First-principles data

1. La4Ti3O12 (R-3): r2SCAN energy of formation -3.6 eV per atom
2. ScSeBr (Pmmn, no. 59): an optimally tuned hybrid (PBE-based) tuned share of exact exchange at short range 32.7 %, spread of the Wannier function that it's tuned on 2.42 Å²